Calculated properties

CdTiSiO$_5$ (space group No. 15) by r2SCAN meta-GGA → volume 11 Å³ per atom